Q: What does HSE06 hybrid DFT give for As4SSc4Zn (space group R3m)?
A: The formation enthalpy is -1.04 eV per atom.